First-principles data

At the transition-state theory on r²SCAN+rVV10 level, the reaction Ru(tmm)(CO)3 → Ru(tmm)(CO)3* (between the inhibitors; Ru(tmm)(CO)3 = tricarbonyl(trimethylenemethane)ruthenium) at a full inhibitor layer of benzaldehyde (bound by benzaldehyde → C7H5O* + ½ H2; 2.5 per nm²), less one molecule per cell, on clean Ru(0001) surface (surface cell area 1.57 nm², p = 10 Pa) (remark: not checked against measurements; from a constrained structure, not a true saddle; the inhibitors move aside, over an unknown barrier; the top may be a constrained point on the way into the layer; with estimated vibrations) shows a log10 of the prefactor of the reaction from the adsorbed state in s⁻¹ at 250 °C of 12.1 and a log10(k/s⁻¹) from the adsorbed state at 250 °C of 7.9.
According to transition-state theory on r²SCAN+rVV10, the reaction O-[C4H12NSi]* + CoCp2 → O-Co(C5H5)* + [C4H12NSi]C5H5 (CoCp2 = bis(cyclopentadienyl)cobalt) at a full inhibitor layer of bis(dimethylamino)dimethylsilane (bound by SiMe2(NMe2)2 + H* → SiC4H12N* + C2H7N; 2.1 per nm²) on a-SiO2 (4.1 OH/nm²) (surface cell area 1.45 nm², p = 10 Pa) (remark: not checked against measurements; from a constrained structure, not a true saddle; its electronic state is in doubt; one patch of a glass that a learned potential made; the slab has a lower form; with estimated vibrations) has a log10 of the prefactor of the reaction from the adsorbed state in s⁻¹ at 250 °C of 11.5 and a log10(k/s⁻¹) from the adsorbed state at 250 °C of -27.9.
According to transition-state theory on r²SCAN+rVV10, the reaction [C2H3O2]* + Hf(NMe2)4 → NMe2* + [C2H3O2]Hf(NMe2)3* (Hf(NMe2)4 = tetrakis(dimethylamido)hafnium) at a full inhibitor layer of acetic acid (bound by AcOH → C2H3O2* + ½ H2; 5.6 per nm²) on bare TiN(100) (1.78 nm² cell, gas at 10 Pa) (remark: not checked against measurements; from a constrained structure, not a true saddle; its electronic state is in doubt; with estimated vibrations) has a log10 of the prefactor of the reaction from the adsorbed state in s⁻¹ at 250 °C of 7.8 and a log10(k/s⁻¹) from the adsorbed state at 250 °C of -22.7.
According to transition-state theory on r²SCAN+rVV10, the reaction [C4H9O3P]H* + MoO2Cl2 → [C4H9O3P]MoOCl2(OH)* at a full inhibitor layer of butylphosphonic acid (bound by BuPO3H2 + OH* → PC4H10O3* + H2O; 3.3 per nm²), less one molecule per cell, on amorphous HfO2 with 6.7 OH per nm² (1.19 nm² cell, gas at 10 Pa) (remark: not checked against measurements; one patch of a glass that a learned potential made; with estimated vibrations) has a log10 of the prefactor of the reaction from the adsorbed state in s⁻¹ at 400 °C of 13.2 and a log10(k/s⁻¹) from the adsorbed state at 400 °C of 2.7.
At the transition-state theory on r²SCAN+rVV10 level, the reaction [C3H7O]* + Hf(NMe2)4 → NMe2* + [C3H7O]Hf(NMe2)3 (Hf(NMe2)4 = tetrakis(dimethylamido)hafnium) at a full inhibitor layer of isopropanol (bound by iPrOH → C3H7O* + ½ H2; 4.0 per nm²), less one molecule per cell, on clean W(110) surface (surface cell area 1.48 nm², p = 10 Pa) (remark: not checked against measurements; from a constrained structure, not a true saddle; with estimated vibrations) shows a log10 of the prefactor of the reaction from the adsorbed state in s⁻¹ at 250 °C of 8.5 and a log10(k/s⁻¹) from the adsorbed state at 250 °C of -3.0.
According to transition-state theory on r²SCAN+rVV10, the reaction RuO4 → RuO4* (in which the surface's Si-N bond parts) at a full inhibitor layer of 1,2,4-triazole (bound by triazole + NH2* → C2H2N3* + NH3; 3.4 per nm²) on a-Si3N4 with 4.3 NH2/nm² and 4.3 NH/nm² (surface cell area 1.16 nm², p = 10 Pa) (remark: not checked against measurements; a structure isn't fully relaxed; from a constrained structure, not a true saddle; its edge-sharing tetrahedra may be unusually reactive; one patch of a glass that a learned potential made; the slab has a lower form; with estimated vibrations) has a log10 of the prefactor of the reaction from the adsorbed state in s⁻¹ at 250 °C of 12.3 and a log10(k/s⁻¹) from the adsorbed state at 250 °C of -19.7.
At the transition-state theory on r²SCAN+rVV10 level, the reaction HfCp(NMe2)3 → Hf(C5H5)(NMe2)2* + NMe2* (HfCp(NMe2)3 = (cyclopentadienyl)tris(dimethylamido)hafnium) at a full inhibitor layer of pyridine (bound by pyridine → C5H4N* + ½ H2; 4.7 per nm²) on clean Cu(111) surface (surface cell area 1.48 nm², p = 10 Pa) (remark: not checked against measurements; a surface atom is drawn up, over an unknown barrier; from a constrained structure, not a true saddle; with estimated vibrations) shows a log10 of the prefactor of the reaction from the adsorbed state in s⁻¹ at 250 °C of 9.8 and a log10(k/s⁻¹) from the adsorbed state at 250 °C of -26.8.
At the transition-state theory on r²SCAN+rVV10 level, the reaction O-H* + MoO2Cl2 → O-MoO2Cl* + HCl at a full inhibitor layer of 1,2-ethanedithiol (bound by ethanedithiol + OH* → C2H5S2* + H2O; 2.7 per nm²), less one molecule per cell, on a-Al2O3 (7.2 OH/nm²) (surface cell area 1.11 nm², p = 10 Pa) (remark: not checked against measurements; one patch of a glass that a learned potential made; the slab has a lower form; with estimated vibrations) shows a log10 of the prefactor of the reaction from the adsorbed state in s⁻¹ at 400 °C of 13.2 and a log10(k/s⁻¹) from the adsorbed state at 400 °C of 5.2.
At the transition-state theory on r²SCAN+rVV10 level, the reaction Si-H* + PCl3 → Si-Cl* + PHCl2 on (2×1)-reconstructed Si0.5Ge0.5(100) with each dimer atom capped by one H (surface cell area 1.22 nm², p = 10 Pa) (remark: this method missed its lab check on sticking probabilities; one random arrangement of the alloy; the saddle covers only part of the step; with estimated vibrations) shows a log10 of the prefactor of the reaction from the adsorbed state in s⁻¹ at 250 °C of 11.9 and a log10(k/s⁻¹) from the adsorbed state at 250 °C of -0.2.
According to transition-state theory on r²SCAN+rVV10, the reaction Mo(PhEt)2 → Mo(PhEt)* + PhEt* (Mo(PhEt)2 = bis(ethylbenzene)molybdenum) at a full inhibitor layer of pyridine (bound by pyridine → C5H4N* + ½ H2; 4.6 per nm²) on clean Mo(110) surface (surface cell area 1.54 nm², p = 10 Pa) (remark: not checked against measurements; a structure isn't fully relaxed; a surface atom is drawn up, over an unknown barrier; from a constrained structure, not a true saddle; with estimated vibrations) has a log10 of the prefactor of the reaction from the adsorbed state in s⁻¹ at 250 °C of 13.7 and a log10(k/s⁻¹) from the adsorbed state at 250 °C of -53.9.
According to transition-state theory on r²SCAN+rVV10, the reaction Zr(NMe2)4 → Zr(NMe2)3* + NMe2* (Zr(NMe2)4 = tetrakis(dimethylamido)zirconium) at a full inhibitor layer of bis(dimethylamino)dimethylsilane (bound by SiMe2(NMe2)2 + H* → SiC4H12N* + C2H7N; 2.3 per nm²) on hydroxylated monoclinic ZrO2(-111), with 4.5 bridging OH per nm² (1.33 nm² cell, gas at 10 Pa) (remark: not checked against measurements; from a constrained structure, not a true saddle; the reference layer relaxed to a lower form; with estimated vibrations) has a log10 of the prefactor of the reaction from the adsorbed state in s⁻¹ at 250 °C of 6.8 and a log10(k/s⁻¹) from the adsorbed state at 250 °C of -43.9.
According to transition-state theory on r²SCAN+rVV10, the reaction O-H* + MoO2Cl2 → O-MoOCl2(OH)* at a full inhibitor layer of trimethoxy(propyl)silane (bound by Si(nPr)(OMe)3 + H* → SiC5H13O2* + CH4O; 1.6 per nm²) on a-Ta2O5 (4.7 OH/nm²) (surface cell area 1.27 nm², p = 10 Pa) (remark: not checked against measurements; one patch of a glass that a learned potential made; the slab has a lower form; with estimated vibrations) has a log10 of the prefactor of the reaction from the adsorbed state in s⁻¹ at 400 °C of 12.2 and a log10(k/s⁻¹) from the adsorbed state at 400 °C of 3.1.